MgMoAu₂ intermetallic (P4/mmm)
functional: LDA
remark: doubtful
DOS near EF (about ±0.2 eV): 0.489 states/eV per atom

barium scandium nickel silicide BaScNi₂Si₂ (P4mm)
functional: rev-vdW-DF2
DOS near EF (about ±0.2 eV): 0.785 states/eV per atom

Y₂PdSn₃ intermetallic (Cm), on the lattice of Ca2PdSn3
functional: r²SCAN+SOC
remark: doubtful: a control may not isolate what it is meant to, or may not be quite as described
DOS near EF (about ±0.2 eV): 0.449 states/eV per atom

scandium gold antimonide ScAu₂Sb (I4/mmm)
functional: HSE06
DOS near EF (about ±0.2 eV): 0.329 states/eV per atom
⟨vF⟩: 8.926 10⁵ m/s